Within r2SCAN+SOC, the neutral Sb vacancy in tetragonal InSbTe2 [P4/mmm, tetragonal] (32-atom cell, μi = μi(pure element)) (remark: doubtful: it includes the strain energy of another functional's geometry) is found to have a ΔEf of -0.40 eV.